non-crystalline SiO2 having 1.4 free OH groups per nm² of surface, one impact of a neutral 25 eV Ar atom, incident along the normal, aimed at a point 0.1 Å from the highest Si atom, on a line that passes 1.28 Å from O at the top and 1.96 Å from H 0.1 Å above the top, slab at 0 K, depths below the host's highest atom, negative above it | r2SCAN molecular dynamics (remark: one trajectory, not a mean; a learned potential made the glass) | slab KE at t = 65.8 fs 10.92 eV | slab KE at t = 80.8 fs 9.23 eV | slab KE at t = 95.8 fs 8.50 eV | slab KE at t = 136 fs 10.57 eV
amorphous InGaZnO4 with 6.9 OH per 100 Å² of surface, reaction O-H* + Hf(NMe2)4 → O-Hf(NMe2)3* + HNMe2 (Hf(NMe2)4 = tetrakis(dimethylamido)hafnium), 1.16 nm² surface unit cell, gas-phase pressure of 10 Pa | transition-state theory on HSE06-D3(BJ)//r2SCAN+rVV10 (remark: r2SCAN+rVV10 missed its lab check on sticking probabilities; a lower path may exist; a lower, reacted state exists; one patch of a glass that a learned potential made; the slab has a lower form) | lg(r_net / s⁻¹) per site, competing pathways excluded, T = 150 °C 4.1 | lg(r_net / s⁻¹) per site, competing pathways excluded, T = 250 °C 4.1 | lg(r_net / s⁻¹) per site, competing pathways excluded, T = 350 °C 4.0 | lg(r_net / s⁻¹) per site, competing pathways excluded, T = 450 °C 4.0
amorphous Al2O3 with 7.2 OH per nm², MoCl5 adsorbed on a full inhibitor layer of ethanethiol (bound by EtSH + OH* → C2H5S* + H2O; 4.5 per nm²), less one molecule per cell,, 1.11 nm² cell | r2SCAN+rVV10 (remark: one patch of a glass that a learned potential made; the slab has a lower form) | nearest-neighbor distance from the molecule's Cl to surface H 2.07 Å | nearest-neighbor distance from the molecule's Mo to surface O 2.18 Å | elevation of the precursor's Mo above the highest non-hydrogen atom of the undisturbed layer 0.1 Å | total Bader charge of the adsorbed molecule -0.36 e
isolated system of one neutral hydrogen atom and one neutral lanthanum atom, most stable electronic state found within the spin-unrestricted approach | scalar-relativistic CCSD(T) (remark: unlike r2SCAN's) | N↑ − N↓ at 0.05 Å separation 4 | N↑ − N↓ at 0.07 Å separation 4 | N↑ − N↓ at 1.4 Å separation 0.00 | N↑ − N↓ at 1.5 Å separation 0.00 | N↑ − N↓ at 1.6 Å separation 0.00
layered hexagonal phase of AlN with a chromium cation fraction of 25%, constrained to stay flat, no applied stress, one SQS realization with cell contents Al36Cr12N48 | r2SCAN+rVV10 (remark: an electronic state is unsure) | cell volume per cation 19.89 Å³ | axial ratio c/a 1.234 | total spin moment of the supercell, FM-initialized 36 Bohr magnetons
one Mg atom on free-standing graphene with a six-atom hole (one ring) whose 6 rim atoms are replaced by O | rev-vdW-DF2 on r2SCAN+rVV10 geometries (remark: the same calculation in r2SCAN+rVV10 missed its lab check) | E_b at the lowest-energy site, relative to the free atom (positive = bound) 0.19 eV | penetration transition-state energy vs. free atom 0.12 eV | ΔE at the most stable site, relative to an adatom on the defect-free sheet -0.03 eV | energy at the through-sheet saddle point with respect to an adatom on the defect-free sheet 0.27 eV
GaAs, Pt_Ga, spin state with total moment 0 μB for defect charge -1 and 1 μB for defect charge -2 | HSE06 hybrid DFT (remark: the spin is unsure) | total mass-weighted distortion ΔQ (-1/-2) 5.35 amu^½ Å | max. atomic displacement, -1/-2 0.20 Å
bare Co(0001) surface, ordered monolayer of the thiol C4H10S (R-SH → RS* + ½ H2, R = butyl) | optB88-vdW on rev-vdW-DF2 geometries (remark: not checked against measurements; a small difference, which magnifies errors) | energy change per molecule added on taking the packing density from 3.81 to 4.76 per nm² (negative if energy is released) -2.1 eV | energy change per molecule added on taking the packing density from 4.76 to 5.44 per nm² (negative if energy is released) -2.1 eV
rock salt Al0.75Sc0.25N with B on 4.17% of the cation sites, stress-free, one quasi-random Al34Sc12B2N48 cell | HSE06 on r2SCAN+rVV10 geometries (remark: not checked against measurements) | VBM relative to wurtzite, aligned at the anions 0.93 eV | ΔE_c relative to wurtzite (anion-aligned) -0.61 eV
amorphous oxide with a metal composition of In:Ga:Zn = 2:1:3, Zn atom (bonded to 4 O; 3.37 Å from the defect) at an O vacancy (charge 0; the missing O was bonded to 2 In, 1 Ga and 1 Zn; nearest metals In at 1.9 Å, In at 2.2 Å, Ga at 2.4 Å, Zn at 3.0 Å and Zn at 3.4 Å) | LAK on r2SCAN geometries (remark: such values missed their lab check; a learned potential made the glass; includes a lasting rearrangement of the glass) | ⁶⁷Zn quadrupole coupling constant (C_Q) 21.6 MHz
model native oxide of Cu: Cu2O(100), bridging OH coverage 5.6 per nm², reaction [C2H5O]* + Ru(tmm)(CO)3 → [C2H5O]Ru(tmm)(CO)2* + CO (Ru(tmm)(CO)3 = tricarbonyl(trimethylenemethane)ruthenium) at a full inhibitor layer of ethanol (bound by EtOH + OH* → C2H5O* + H2O; 5.6 per nm²), less one molecule per cell,, 1.43 nm² surface unit cell, gas-phase pressure of 10 Pa | transition-state theory on HSE06-D3(BJ)//r2SCAN+rVV10 (remark: not checked against measurements; a higher saddle may lie on the way; a surface atom is drawn up, over an unknown barrier; an unconfirmed saddle; with estimated vibrations) | decadic logarithm of the rate coefficient in s⁻¹ for reaction out of the adsorbed state at 250 °C -21.0
tetragonal (P42/nmc) Hf0.5Zr0.5O2 with uncompensated vacancies on 1.56% of the O sites, clamped to the polar phase's (001) plane at -2% biaxial strain, in its own lowest orientation, one quasi-random Hf16Zr16O63 cell | DFT (PBEsol) (remark: the same calculation in r2SCAN+rVV10 missed its lab check) | total energy relative to the ferroelectric orthorhombic (Pca2_1) film 39.5 meV per formula unit
gaseous IrS, name: iridium monosulfide | ωB97M-V//ωB97X-D3(BJ) (remark: the doublet is spin-contaminated, so the true gap may differ much) | E_elec(S = 1/2) − E_elec(S = 3/2) 0.47 eV
the reaction CH3CH* → CH2CH* + H* on Mo/Si-terminated tetragonal MoSi2(110) | RPBE//rev-vdW-DF2 (remark: not checked against measurements) | ΔE of reaction with adsorbates at infinite separation 0.28 eV
polar Pca2₁ phase of ZrO2 with 3.12 cat.% Mn and compensating vacancies on 1.56% of O sites, no applied stress, one SQS realization with cell contents Zr31MnO63 | r2SCAN+rVV10 | mean static relative permittivity at constant strain 24.9 | static dielectric constant for E ∥ a (long axis), clamped cell 21.2 | κ along b (static, fixed strain) 26.2 | static dielectric tensor component ε_33 at fixed strain, with 3 along the polar axis c 27.3
gas-phase reaction PtMe2(PMe3)2 → PtMe(PMe3)2 + Me | r2SCAN-D4//PBE0-D3(BJ) (remark: not checked against measurements) | BDE_298 258.4 kJ mol⁻¹
H⁻ production by DEA to gas-phase AlHCl2 with AlCl2 as the neutral fragment | ωB97M-V//ωB97X-D3(BJ) (remark: not checked against measurements) | thermochemical onset at 0 K 2.85 eV
SiC (4H polytype, (0001) surface, one H bound to each top Si), reaction Si-H* + SiMe3(NMe2) → Si-NMe2* + SiHMe3 (SiMe3(NMe2) = (dimethylamino)trimethylsilane), 0.98 nm² periodic slab model | ωB97M-V//r2SCAN+rVV10 (remark: not checked against measurements; on the hexagonally stacked one of this polytype's two terraces) | reaction energy before product desorption, relative to the separated reactants -0.12 eV | ΔE, separated reactants → separated products 0.27 eV | desorption energy E_des of the gas-phase product 0.39 eV
polar orthorhombic (Pca21) HfO2 with Al on 6.25% of the cation sites, Sc on 6.25% of the cation sites and compensating vacancies on 3.12% of the O sites, stress-free, one quasi-random Hf28Al2Sc2O62 cell | r2SCAN meta-GGA (remark: not checked against measurements; uncertain, as one strain is very soft) | isotropic aggregate bulk modulus, (K_V + K_R)/2 185 GPa | VRH shear modulus 65 GPa
clean Pt(111) surface, bis(cyclopentadienyl)ruthenium adsorbed, 1.07 nm² surface unit cell, gas-phase pressure of 10 Pa | transition-state theory on optB88-vdW//r2SCAN+rVV10 (remark: not checked against measurements; crowded by its periodic images; its electronic state is in doubt; the adsorbed molecule has a nearly broken bond) | log10(equilibrium coverage) of the molecularly adsorbed species at 250 °C, as a fraction of sites and with reactions neglected 0.0
bare Cu(111), reaction Ru(dmbd)(CO)3 → Ru(dmbd)(CO)2* + CO* (Ru(dmbd)(CO)3 = tricarbonyl(2,3-dimethylbutadiene)ruthenium) at a full inhibitor layer of acetic acid (bound by AcOH → C2H3O2* + ½ H2; 6.7 per nm²), less one molecule per cell,, 1.48 nm² cell | rev-vdW-DF2//r2SCAN+rVV10 (remark: not checked against measurements; a higher saddle may lie on the way; a surface atom is drawn up, over an unknown barrier; an unconfirmed saddle) | transition-state energy referenced to the reactants at infinite separation 1.89 eV | ΔE‡ (from the adsorbed state) 2.38 eV
an isolated pair of neutral B and N atoms, lowest electronic state found, relative to the separate atoms | scalar-relativistic r2SCAN (remark: not checked against measurements) | two-body interaction energy at 0.25 Å separation 565.3 eV | two-body interaction energy at 0.3 Å separation 376.5 eV | two-body interaction energy at 0.35 Å separation 262.7 eV | two-body interaction energy at 0.4 Å separation 191.0 eV | two-body interaction energy at 0.45 Å separation 143.7 eV | two-body interaction energy at 0.5 Å separation 110.9 eV
pseudomorphic Si0.75Ge0.25(001)-2×1 on the Si lattice (−1.0% strain), with co-adsorbed H on sites surrounding the reaction site, reaction SiH2Cl2(g) → SiH2Cl* + Cl* (dissociative adsorption) at the two atoms of one dimer (bare Ge and bare Ge), 2.36 nm² simulation cell | RPBE//r2SCAN+rVV10 (remark: not checked against measurements; one random arrangement of the alloy) | binding energy before reaction (negative if bound) 0.08 eV | reaction energy relative to the separated reactants -0.80 eV
otherwise H-terminated Si(001)-(2×1), reaction SiH2Cl* + H* → SiH2* + HCl(g) (elimination from an adsorbed fragment; the group's Cl leaves with the other site's H) at the two atoms of one dimer (Ge-SiH2Cl and Ge-H), 2.36 nm² simulation cell | r2SCAN+rVV10 | zero-point vibrational correction to E_a, from the start of the path -0.07 eV
NH2/NH-terminated a-Si3N4 (4.3 NH2 nm⁻², 4.3 NH nm⁻²), etch step (*N)2SiF2 + H2O(g) → (*N)SiF2(OH) + *NH (H2O breaking the Si-N back bond; once the site has reacted with 1 HF; the site also has a dative bond to *NH), at the Si that starts bonded to F at 1.64, F at 1.68, N at 1.86, N at 1.96 and N at 1.97 Å, whose 1.96 Å bond breaks, 1.16 nm² cell | RPBE//r2SCAN+rVV10 (remark: r2SCAN+rVV10 missed its lab check on barriers; a barrierless path may exist; a higher saddle may lie on the way; its edge-sharing tetrahedra may be unusually reactive; one patch of a glass that a learned potential made; one site of one small amorphous model; the saddle covers only a later part of the step; the surface is metastable, as it has a lower form) | intrinsic activation barrier (referenced to the adsorbed reactants) 1.33 eV | ΔE‡ measured from the separated reactants 1.11 eV
hydroxylated hexagonal La2O3(0001) with a surface OH concentration of 10.0 × 10¹⁴ cm⁻², reaction O-H* + O-HfCl3* → (O)2HfCl2* + HCl (later ligand exchange; following O-H* + HfCl4 → O-HfCl3* + HCl; the grafted Hf is bonded to one O and two OH of the surface), 1.20 nm² simulation cell | transition-state theory on HSE06-D3(BJ)//r2SCAN+rVV10 (remark: r2SCAN+rVV10 missed its lab check on barriers; a lower path may exist; the products lie above the transition state; the saddle may be that of another motion) | log10(k/s⁻¹) at 100 °C -9.0 | log10(k/s⁻¹) at 200 °C -4.1 | log10(k/s⁻¹) at 300 °C -0.9 | log10(k/s⁻¹) at 400 °C 1.3
AbA CaC AbA CaC AbA stacking polytype of 5-layer WSe2, sites labeled bottom to top, uppercase for anions and lowercase for cations | DFT-LDA (remark: not checked against measurements) | Δz between the facing atomic planes of layers 1 and 2 (bottom layer = 1) 3.081 Å | Δz between the facing atomic planes of layers 2 and 3 (bottom layer = 1) 3.088 Å | Δz between the facing atomic planes of layers 3 and 4 (bottom layer = 1) 3.088 Å | Δz between the facing atomic planes of layers 4 and 5 (bottom layer = 1) 3.081 Å
AlN, Au_i, in the lowest-energy configuration along its migration path | r2SCAN meta-GGA (remark: a rival form or path lies close; not checked against measurements) | relaxation volume for q = -1, E_F at the VBM 24.9 Å³ | Ω_rel for q = -1 with E_F at the conduction-band minimum 18.1 Å³
dissociation step O2(a) → 2 O(a) over Ir(111) with an acac surface density of 1.9 nm⁻², 1.61 nm² cell, acac: acetylacetonate | r2SCAN+rVV10//rev-vdW-DF2 (remark: not checked against measurements; an adsorbed state may be short-lived) | ΔE of reaction with adsorbates at infinite separation -2.22 eV
elementary step B2_ads → 2 B_ads at the Si-terminated NbSi2(10-12) surface | harmonic transition-state theory on rev-vdW-DF2 (remark: this method missed its lab check on barriers; the surface itself rearranges; a lower path, on which other bonds change too, may exist) | log10 k_fwd (s⁻¹) at 200 °C 3.8 | log10 k_fwd (s⁻¹) at 300 °C 5.4 | log10 k_fwd (s⁻¹) at 400 °C 6.6 | lg(k_rev/s⁻¹) at 300 °C, site-normalised, unit coverages -0.9
amorphous oxide with a metal composition of In:Ga:Zn = 5:1:3, O atom (bonded to 3 In and 1 Zn; 3.20 Å from the defect) at an O vacancy (charge +2; the missing O was bonded to 2 In and 1 Zn; nearest metals Zn at 2.2 Å, In at 2.3 Å, In at 2.7 Å, Zn at 3.2 Å and In at 3.3 Å) | r2SCAN meta-GGA (remark: such values missed their lab check; a learned potential made the glass) | ¹⁷O C_Q 2.33 MHz | electric-field-gradient (EFG) asymmetry η 0.35
wurtzite-type GaN with scandium substituted on 37.5% of the cation sites, zero external stress, random alloy modelled by one Ga30Sc18N48 SQS, no domain walls | DFT-LDA (remark: not checked against measurements) | C11 283 GPa | C12 147 GPa | C13 133 GPa | C33 213 GPa | C44 74 GPa